DFT results

When ScSn2TaO6 (Pmm2) is calculated with LDA, the average electron effective mass is 0.34 m₀.
We ran PBEsol on InNbO6Pb2 (Amm2) (remark: doubtful) and found that its average electron effective mass is 0.90 m₀.
We ran PBEsol on LaNbO6Sn2 (Fm-3m) and found that its average electron effective mass is 0.26 m₀.
We ran PBEsol on Ca3SeSi (Imma) (-2% biaxial strain in the (001) plane) and found that its average electron effective mass is 0.55 m₀.
When LiPb2ReO6 (Fm-3m) is calculated with PBE, the average electron effective mass is 0.73 m₀.
We ran PBE+D3(BJ) on LaNaO6Sn2 (Pmm2) and found that its average electron effective mass is 0.24 m₀.
We ran PBE+D3(BJ) on ordered Ga0.5In1.5O3 (Pm) and found that its average electron effective mass is 0.16 m₀.
We ran r²SCAN on In5AlP2As4 (Pm) and found that its average electron effective mass is 0.04 m₀.
We ran LDA on SnSiO4 (Pc) (+2% biaxial strain in the (001) plane, other dimensions held) and found that its average electron effective mass is 0.59 m₀.
We ran r²SCAN on Ga2InLa2N7Sc2 (Imm2) and found that its average electron effective mass is 0.83 m₀.
We ran PBE+D3(BJ) on SbScSe2Te (R3m) (+0.75% uniaxial strain along [1-100]) (remark: doubtful) and found that its average electron effective mass is 0.56 m₀.
We ran PBE+D3 on O3SiZn (Cm) (+2% uniaxial strain along [001]) and found that its average electron effective mass is 0.32 m₀.
We ran PBE on PbSrZr2O6 (Amm2) (on the lattice of BaSrZr2O6) (remark: doubtful) and found that its average electron effective mass is 0.91 m₀.
We ran PBE+U on KScHf2O6 (Pmm2) and found that its average electron effective mass is 0.97 m₀.
When AlCl3 (C2/m) (-1.2% biaxial strain in the (001) plane) is calculated with LDA, the average electron effective mass is 0.95 m₀.
We ran r²SCAN on KO6ScTi2 (Pmm2) (remark: doubtful) and found that its average electron effective mass is 1.47 m₀.
Experiment gives In0.5Ga0.5P (partially ordered, R3m) an electron mass of 0.08 m_e (film, from linear shift of interface free-electron to acceptor line in GaAs/In0.5Ga0.5P heterostructure, magneto-photoluminescence). We ran PBEsol on CuPt-ordered In0.5Ga0.5P (-0.75% biaxial strain in the (0001) plane) and found that its average electron effective mass is 0.06 m₀.
When ordered In0.5Al1.5Se3 (Cm) is calculated with r²SCAN (remark: doubtful), the average electron effective mass is 0.14 m₀.
We ran PBEsol on BiFeLaO6Sc (R3) (+2.4% biaxial strain in the (0001) plane, other dimensions held) (remark: doubtful) and found that its average electron effective mass is 4.67 m₀.
When MoSeTe (P-6m2) is calculated with GLLB-SC, the average electron effective mass is 0.68 m₀.
We ran r²SCAN on ordered Hf0.25Zr0.25Ti0.5O2 (P422) (-3% uniaxial strain along [110]) and found that its average electron effective mass is 3.45 m₀.
When S4SiSn2 (P21/c) is calculated with LDA (remark: doubtful), the average electron effective mass is 0.85 m₀.
When Zr3Si3N8 (C2) is calculated with GLLB-SC, the average electron effective mass is 0.77 m₀.
When HfGeSi2O8 (C2/m) is calculated with PBEsol, the average electron effective mass is 0.40 m₀.